Within AM05, a Be$_{\mathrm{Ge}}$ center in trigonal Ge (germanium) (space group P$\bar{3}$m1) (1 in every 36 substituted) (remark: doubtful: it includes the strain energy of another functional's geometry) is found to have a substitution energy E$_{sub}$ of 0.9 eV.

Within r²SCAN, an O$_{\mathrm{S}}$ center in rhombohedral Sc$_{2}$SbS (space group R$\bar{3}$m) (1 in every 7 substituted) is found to have a substitution energy E$_{sub}$ of -0.3 eV.

Within HSE, Ni substituting for Cu in CaCuSn (space group P4/nmm) (1 in 8) is found to have a substitution energy E$_{sub}$ of 0.0 eV.

Within r²SCAN, an In$_{\mathrm{Pb}}$ center in orthorhombic BaCaPb (space group Pnma) (1 in every 8 substituted) is found to have a substitution energy E$_{sub}$ of 1.2 eV.

A Cu$_{\mathrm{Rh}}$ center (14-fold site) in tetragonal Rh$_{3}$NiAl$_{4}$ (space group P4/mmm) (1 in every 12 substituted) was studied in PET-OMat-S (machine-learned potential), where its substitution energy E$_{sub}$ equals 1.8 eV.

Within mBEEF, Ta substituting for Sc (14-fold site) in Sc4Pt2NiZn (space group R-3m) (1 in 16) (remark: doubtful: it includes the strain energy of another functional's geometry) is found to have a substitution energy E$_{sub}$ of 1.5 eV.

Within revTPSS, a P$_{\mathrm{Se}}$ center in 2H-niobium diselenide (1 in every 16 substituted) (remark: doubtful: it includes the strain energy of another functional's geometry) is found to have a substitution energy E$_{sub}$ of 1.2 eV.

A B$_{\mathrm{N}}$ center (site 2 of 3) in trigonal Nb$_{5}$WC$_{3}$N$_{3}$ (space group P3m1) (1 in every 12 substituted) was studied in HSE, where its substitution energy E$_{sub}$ equals 2.4 eV.

A Se$_{\mathrm{O}}$ center (5-fold site) in monoclinic Sr$_{2}$MgTeO$_{6}$ (space group C2/m) (1 in every 24 substituted) was studied in r²SCAN, where its substitution energy E$_{sub}$ equals 5.4 eV.

A Ni$_{\mathrm{Pd}}$ center (14-fold site) in tetragonal MgYPd$_{5}$P$_{2}$ (space group P4/mmm) (1 in every 20 substituted) was studied in GGA-PBEsol, where its substitution energy E$_{sub}$ equals 0.9 eV.

Within r²SCAN, Cd substituting for In (site 2 of 4) in In4GaAlSb6 (space group Pmm2) (1 in 8) (remark: doubtful) is found to have a substitution energy E$_{sub}$ of 0.0 eV.

A Sb$_{\mathrm{Ge}}$ center (site 5 of 5) in trigonal ordered Sn$_{0.3125}$Ge$_{0.3125}$Si$_{0.375}$ (space group P3m1) (1 in every 15 substituted) was studied in r2SCAN+D3(BJ), where its substitution energy E$_{sub}$ equals 0.6 eV.

An Al$_{\mathrm{Cd}}$ center (site 4 of 5) in monoclinic ordered Cd$_{0.875}$Hg$_{0.125}$S$_{0.875}$Se$_{0.125}$ (space group Cm) (1 in every 14 substituted) was studied in r2SCAN+D3(BJ), where its substitution energy E$_{sub}$ equals -0.1 eV.

A Ga$_{\mathrm{Pd}}$ center (site 2 of 2) in orthorhombic Pd$_{2}$Al (space group Pnma) (1 in every 16 substituted) was studied in HSE, where its substitution energy E$_{sub}$ equals 0.4 eV.

Within HSE, Mo substituting for Ta in LiTaCoGa (space group F-43m) (1 in 8) (remark: doubtful: it includes the strain energy of another functional's geometry) is found to have a substitution energy E$_{sub}$ of 1.8 eV.

Within PET-OMat-S (machine-learned potential), a Sb$_{\mathrm{Mo}}$ center in D019 MoIr$_{3}$ (1 in every 6 substituted) is found to have a substitution energy E$_{sub}$ of 2.1 eV.